Computed values

According to SevenNet-0 (machine-learned potential), Ba₂NbZrO₆ (P4/mmm, #123) has a lowest zone-centre optic mode frequency (negative when imaginary) of 72.65 1/cm.

According to bond-order (force field), wurtzite CdSe (+3% uniaxial strain along [0001], other dimensions held) has a lowest zone-centre optic mode frequency (negative when imaginary) of 56.76 1/cm.

According to rigid-ion Morse (force field), brookite TiO₂ (Pbca, #61) has a lowest zone-centre optic mode frequency (negative when imaginary) of 149.1 1/cm.

At the PET-OMat-S (machine-learned potential) level, Fe₄Co₂PtNi (C2/m, #12) shows a lowest zone-centre optic mode frequency (negative when imaginary) of 100.0 1/cm.

According to GGA-PBE, CsCdBr₃ (P6₃/mmc, #194) has a lowest zone-centre optic mode frequency (negative when imaginary) of 14.22 1/cm, a relative permittivity ε_r (electronic contribution, averaged over directions) of 3.267, a static refractive index n(0) averaged over directions of 1.808 and a birefringence n_∥ − n_⊥ relative to the optic axis of 0.075. In experiments on CsCdBr3 (P63/mmc), the refractive index is 1.76 (hexagonal, at 1000 nm).

At the PBEsol+D3(BJ) level, GaAl₂As₃ (I4̄m2, #119) shows a lowest zone-centre optic mode frequency (negative when imaginary) of 74.62 1/cm.

At the PBE+D3 level, AgLiCl₂ (R3̄m, #166) (-1% uniaxial strain along [0001]) shows a lowest zone-centre optic mode frequency (negative when imaginary) of 77.62 1/cm.

According to PBEsol+D4, KNa₂AuO₂ (I4mm, #107) has a lowest zone-centre optic mode frequency (negative when imaginary) of 98.73 1/cm.

At the SevenNet-0 (machine-learned potential) level, WCo₂ (Fd3̄m, #227) shows a lowest zone-centre optic mode frequency (negative when imaginary) of -96.44 1/cm.

According to GFN1-xTB (tight binding), BN (Fmm2, #42) (-2% uniaxial strain along [001]) has a lowest zone-centre optic mode frequency (negative when imaginary) of 626.1 1/cm.

At the r²SCAN level, B20 CoGe (P213) (at 20 GPa) shows a lowest zone-centre optic mode frequency (negative when imaginary) of 166.5 1/cm.

At the PBE+D3(BJ) level, L12 NbRu₃ (-0.8% biaxial strain in the (001) plane) shows a lowest zone-centre optic mode frequency (negative when imaginary) of 146.5 1/cm.

At the r²SCAN+rVV10 level, SbBP2 (P-3m1) shows a lowest zone-centre optic mode frequency (negative when imaginary) of -65.96 1/cm.

At the LDA level, Sb₂Se₂Te (R3̄m, #166) (+2% biaxial strain in the (0001) plane, other dimensions held) shows a lowest zone-centre optic mode frequency (negative when imaginary) of 56.09 1/cm.

At the GGA-PBEsol level, Mg2AgLi (Fm-3m) (at 8 GPa) shows a lowest zone-centre optic mode frequency (negative when imaginary) of 189.8 1/cm.

According to GGA-PBEsol, hexagonal Na₃Bi (P6₃/mmc, #194) has a lowest zone-centre optic mode frequency (negative when imaginary) of 33.05 1/cm.